{"formula": "EuAc3O4S2", "sg": "P3m1", "xc": "r2SCAN meta-GGA", "remark": "the magnetic order is undecided", "magnetic moment per atom [μ_B/atom]": 0.60}
{"formula": "Na4Tl9Bi3", "sg": "Pm-3m", "xc": "r2SCAN meta-GGA", "magnetic moment per atom [μ_B/atom]": 0.00}
{"formula": "BaCrRuH6", "sg": "P42/mmc", "xc": "r2SCAN meta-GGA", "magnetic moment per atom [μ_B/atom]": 0.00}
{"formula": "KTiF3", "sg": "Pnma", "xc": "r²SCAN+U", "magnetic moment per atom [μ_B/atom]": 0.00}
{"formula": "NaHF2", "sg": "R-3m", "xc": "HSE06 hybrid DFT", "magnetic moment per atom [μ_B/atom]": 0.00}
{"formula": "CaY2O4", "sg": "Fd-3m", "xc": "HSE06 hybrid DFT", "magnetic moment per atom [μ_B/atom]": 0.00}
{"formula": "Ta3Re2C3", "sg": "I4/mmm", "xc": "GGA-PBE", "magnetic moment per atom [μ_B/atom]": 0.00}
{"formula": "CsTl2TaS4", "sg": "P-421c", "xc": "r2SCAN meta-GGA", "magnetic moment per atom [μ_B/atom]": 0.00}
{"formula": "InVBr3", "sg": "Cmcm", "xc": "r²SCAN+rVV10", "magnetic moment per atom [μ_B/atom]": 0.00}
{"formula": "Ba2Cu2PdO5", "sg": "Cmmm", "xc": "r2SCAN meta-GGA", "magnetic moment per atom [μ_B/atom]": 0.00}
{"formula": "silicon dioxide", "sg": "Fd-3m", "xc": "GGA-PBE", "magnetic moment per atom [μ_B/atom]": 0.00}
{"formula": "V2FeB2", "sg": "P4/mbm", "xc": "r2SCAN meta-GGA", "magnetic moment per atom [μ_B/atom]": 0.00}
{"formula": "Co3ZnH", "sg": "R3m", "xc": "GGA-PBEsol", "magnetic moment per atom [μ_B/atom]": 0.00}
{"formula": "HfCo8", "sg": "I4/mmm", "xc": "r2SCAN meta-GGA", "magnetic moment per atom [μ_B/atom]": 1.39}
{"formula": "MgFeBeH6", "sg": "R3", "xc": "r2SCAN meta-GGA", "magnetic moment per atom [μ_B/atom]": 0.00}
{"formula": "NiRu2B2", "sg": "P4/mbm", "xc": "r2SCAN meta-GGA", "magnetic moment per atom [μ_B/atom]": 0.00}
{"formula": "Na3NiH5", "sg": "Cmcm", "xc": "r2SCAN meta-GGA", "magnetic moment per atom [μ_B/atom]": 0.00}
{"formula": "Li3Ni2AlO6", "sg": "C2/m", "xc": "r²SCAN+U", "magnetic moment per atom [μ_B/atom]": 0.00}
{"formula": "CsNaLa3F11", "sg": "P1", "xc": "GGA-PBE", "magnetic moment per atom [μ_B/atom]": 0.00}
{"formula": "copper(II) oxide", "sg": "P42/m", "xc": "r²SCAN+rVV10", "magnetic moment per atom [μ_B/atom]": 0.25}
{"formula": "Na2PdTe", "sg": "Cmcm", "xc": "r2SCAN meta-GGA", "magnetic moment per atom [μ_B/atom]": 0.00}
{"formula": "CsCu3Se2", "sg": "R-3m", "xc": "r2SCAN meta-GGA", "magnetic moment per atom [μ_B/atom]": 0.00}
{"formula": "Zr2Te3Cl4", "sg": "P1", "xc": "r²SCAN+rVV10", "magnetic moment per atom [μ_B/atom]": 0.00}
{"formula": "RbAlPCl7", "sg": "R3", "xc": "GGA-PBE", "magnetic moment per atom [μ_B/atom]": 0.00}